Computed values

orthorhombic TiPtZn (space group Cmcm, no. 63) / r2SCAN / small-sphere absorption in water over the 400–700 nm range 15 μm²/μm³ / small-sphere absorption in water over the 700–1350 nm range 4.5 μm²/μm³
triclinic C₁₆H₂₀CoMo₆N₆O₂₂ (space group P1̄, no. 2) / r2SCAN+rVV10 / mean Bader charge on cobalt atoms 1.50 e / mean Bader charge on molybdenum atoms 2.78 e / mean Bader charge on carbon atoms 0.25 e / mean Bader charge on oxygen atoms -1.03 e / mean Bader charge on nitrogen atoms -0.97 e / mean Bader charge on hydrogen atoms 0.31 e
rhombohedral Cs₂PaW₃O₁₂ (space group R3̄m, no. 166) / r2SCAN / imaginary part of the interband dielectric function at 3 eV 0.22 / imaginary part of the interband dielectric function at 5 eV 4.4
monoclinic Sr₃PdIrO₆ (space group C2/c, no. 15) / r2SCAN / hole effective mass along [010] 2.0 m₀ / m* of holes at 5° from the a-axis 2.4 m₀ / hole effective mass at 5 degrees from the direction perpendicular to the ab plane 8.2 m₀
CrIr2 (space group Pnma) / r2SCAN / net magnetization 0.00 μ_B/atom
cubic Ca₁₂AgZn₆ (space group Im3̄, no. 204) / r2SCAN (remark: metallic, and in good metals electrons carry most of the heat) / Pugh's ductility index (B/G) 2.45 / P-wave velocity VP 3.70 km/s / speed of sound (transverse waves) 1.90 km/s / vm 2.13 km/s / Debye temperature (ΘD) 204 K / κ_min 0.43 W/m·K
tetragonal V₆ReOs (space group P4/mmm, no. 123) / r2SCAN / small-sphere absorption in water over the 400–700 nm range 9.9 μm²/μm³ / small-sphere absorption in water over the 700–1350 nm range 4.2 μm²/μm³
triclinic K₃TiF₆ (space group P1̄, no. 2) / r2SCAN+U / elastic constant C45 -1.5 GPa / elastic constant C46 1.2 GPa / elastic constant C56 4.8 GPa